First-principles data

We ran ωB97X-D3(BJ) on the reaction of WF6 with Si2H6 to form W(SiH3)F5 and SiH3F in the gas phase and found that its Si–F internuclear separation for the new bond in the second-listed product is 1.61 Å, its Mayer bond order (MBO) of the newly formed Si–F bond in the second product is 1.06 and its Hirshfeld charge on Si in the second product is 0.43 e.